Calculated properties

| crystal | symmetry | case | functional | result |
|---|---|---|---|---|
| ordered MgCl0.5Br1.5 | P2/m | 2D slab, layer count 2 | SevenNet-0+D3(BJ) (machine-learned potential) | cleavage energy Ecl 0.17 J/m2 |
| TaAl | R-3m | (10-10) surface, film 5.1 angstroms in thickness | DFT (PBE) | density of states within about 0.2 eV of the Fermi energy 0.812 states/eV per atom |